Calculated properties

1. additional O atom in a-Mo$_2$C, one cell, most stable site, distances to neighboring Mo atoms 2.03, 2.05, 2.09 and 2.10 Å, without ZPE correction: RPBE on rescaled r2SCAN geometries (remark: not checked against measurements; a learned potential made the glass) E$_{sol}$ (most stable site, per atom, vs. triplet O$_2$ gas) -2.05 eV
2. additional Cl atom in a-Ta$_2$N, in one cell, at the most stable site, with nearby atoms Ta 2.51, Ta 2.56, Ta 2.67, Ta 2.68, Ta 2.78, N 2.79 Å away, without zero-point energy: DFT (r2SCAN) (remark: not checked against measurements; the glass itself settled at a site, which makes this unsure; a most stable site has a host atom moved to another place, and a lower one may have been missed; a learned potential made the glass) ΔE$_{sol}$ per atom from Cl$_2$(g) at the lowest-energy site -1.38 eV
3. additional O atom in a-TaC, one cell, most stable site, distances to neighboring Ta atoms 2.02, 2.09, 2.10 and 2.10 Å, without ZPE correction: RPBE on rescaled r2SCAN geometries (remark: not checked against measurements; the glass itself settled at a site, which makes this unsure; a most stable site has a host atom moved to another place, and a lower one may have been missed; a learned potential made the glass) E$_{sol}$ (most stable site, per atom, vs. triplet O$_2$ gas) -2.85 eV
4. additional Cl atom in a-Ti$_{35}$Si$_{22}$N$_{43}$, in one cell, at the most stable site, with nearby atoms Ti 2.47, Ti 2.51, N 2.54, Ti 2.57, Ti 2.65, N 2.78, Ti 3.04 Å away, without zero-point energy: DFT (r2SCAN) (remark: not checked against measurements; the glass itself settled at a site, which makes this unsure; a most stable site has a host atom moved to another place, and a lower one may have been missed; a learned potential made the glass) ΔE$_{sol}$ per atom from Cl$_2$(g) at the lowest-energy site -1.13 eV
5. additional F atom in a-WSi$_2$, in one cell, at the most stable site, with nearby atoms Si 1.68, Si 2.22, W 2.81 Å away, without zero-point energy: RPBE on rescaled r2SCAN geometries (remark: not checked against measurements; a cell of the glass isn't fully settled; a learned potential made the glass) ΔE$_{sol}$ per atom from F$_2$(g) at the lowest-energy site -1.74 eV
6. additional O atom in a-Ta$_4$N$_5$, averaged over supercells, no ZPE correction: RPBE on rescaled r2SCAN geometries (remark: not checked against measurements; a most stable site has a host atom moved to another place, and a lower one may have been missed; a learned potential made the glass) E$_{sol}$ (most stable site, per atom, vs. triplet O$_2$ gas) -3.67 eV
7. additional O atom in a-Ti$_{35}$Si$_{22}$N$_{43}$, in one cell, at the most stable site, with nearby atoms Si 1.66, Ti 2.04, Ti 2.12, Ti 2.20 Å away, without zero-point energy: PBEsol on rescaled r2SCAN geometries (remark: not checked against measurements; a learned potential made the glass) E$_{sol}$ (most stable site, per atom, vs. triplet O$_2$ gas) -4.06 eV
8. additional H atom in a-TiSi, averaged over supercells, no ZPE correction: PBEsol on rescaled r2SCAN geometries (remark: not checked against measurements; a learned potential made the glass) ΔE$_{sol}$ per atom from H$_2$(g) at the lowest-energy site -0.65 eV